Computed values

When free holes in orthorhombic Ag2HgSnTe2S2 [#42] is calculated with r2SCAN+SOC (remark: The undoped crystal's own electrons and holes change the coefficient by 10 μV/K or more up to 10¹⁹ per cm³ at 300 K, up to 10²⁰ at 600 K and up to 10²⁰ at 900 K, and the second set's often at heavier doping and lower temperature too. Those values, of which some even have their sign reversed, hang on the overlap, and on giving electrons and holes the same relaxation time. r2SCAN can close a real gap. HSE06 gives these bands a gap of 0.29 eV), the Seebeck coefficient at 600 K and a carrier concentration of 1e+18 cm⁻³ is -7 μV/K, the Seebeck coefficient at 600 K and a carrier concentration of 1e+19 cm⁻³ is 36 μV/K, the Seebeck coefficient at 600 K and a carrier concentration of 1e+20 cm⁻³ is 207 μV/K and the Seebeck coefficient at 600 K and a carrier concentration of 1e+21 cm⁻³ is 94 μV/K. We ran HSE06+SOC on conduction electrons in orthorhombic Ca2LaTaN4 [#31] and found that its Seebeck coefficient at 600 K and a carrier concentration of 1e+18 cm⁻³ is -602 μV/K, its Seebeck coefficient at 600 K and a carrier concentration of 1e+19 cm⁻³ is -405 μV/K, its Seebeck coefficient at 600 K and a carrier concentration of 1e+20 cm⁻³ is -214 μV/K and its Seebeck coefficient at 600 K and a carrier concentration of 1e+21 cm⁻³ is -82 μV/K.